Computed values

| Compound | Space group | Case | Method | DOS within ~0.4 eV of EF [states/eV per atom] |
|---|---|---|---|---|
| monoclinic ordered Hf0.5Ti0.5Si2 | C2/m | substitutional Al impurity at the Si site (next to 3 Hf, 4 Si and 1 Ti), 12.5% Al | PBE | 0.257 |